[r²SCAN] Ca4Ir8P7 [P21/m, no. 11]: modulus of rigidity (G) = 66.0 GPa, Young's modulus = 176 GPa, lateral contraction ratio ν = 0.33, theoretical density = 9.94 g cm⁻³, bulk modulus of elasticity = 174 GPa, universal anisotropy index A^U = 0.09